Simulation summary

crystal, system, theory, remark, "N 1s binding energy (referenced to the vacuum level of the adsorbate-free surface, calibrated to one measured line) [eV]", ΔEB(N 1s) relative to the substrate line [eV]
β-Si₃N₄ (0001) with surface densities of 6.0 nm⁻² for NH₂ and 6.0 nm⁻² for NH, "surface N atom (bonded to 2 Si, and to Zr of the adsorbate; 1.4 Å below the adsorbate-free surface's top heavy atom) beside the adsorbed product of the step N-H* + ZrCl4 → N-ZrCl3* + HCl, coverage 0.67 per nm²", HSE06 ΔSCF on r2SCAN+rVV10 geometries, "its lab check passed, but had no case like this; the product may have lower forms", 399.95, -0.49